DFT results

When Co2Fe2PtNi3 (space group I4mm) is calculated with DFT (PBEsol), the transverse speed of sound in a polycrystal is 3.169 km/s and the elastic Debye temperature is 469.3 K.